Simulation summary

TaNbCN in R3m, O-for-N substitution (O_N), 14.3% O-doped by GGA-PBEsol → lattice constant a 3.128 Å, lattice constant c 15.42 Å, mean distance from the doped site to its 6 nearest neighbours 2.355 Å, change in volume per atom 0.477 %
HfZrBr3Cl3 in P31m by PBE+D3(BJ) (remark: doubtful) → density of states within about 0.4 eV of the Fermi level 0.306 states/eV per atom
AlInSb2 in P-4m2 by GGA-PBE → elastic Debye temperature 228.8 K
Ge3Si5 in Pmm2, neutral Ge monovacancy (V_Ge) (site 3 of 3), 32-atom simulation cell by GGA-PBE → theoretical gap between filled and empty levels 0.000 eV
Lu4AlGa3O12 in R3 by HSE → theoretical band gap 5.0 eV
zinc-blende ZnSe in F-43m by r²SCAN (remark: doubtful: it includes the strain energy of another functional's geometry) → formation energy -0.8 eV per atom; vs lab value: formation enthalpy = -170.3 kJ/mol
CdZn4S5 in R3m, (11-20) surface, 3.8 Å film by GGA-PBEsol → mean distance to the nearest neighbour 2.260 Å, distance between the film's outermost nuclei 2.633 Å, shortest distance between two atoms 2.235 Å
zinc-blende aluminum phosphide in F-43m, neutral Al self-interstitial (Al_i), in the aluminum-rich limit, using a cell of 54 atoms by r²SCAN → formation energy 4.4 eV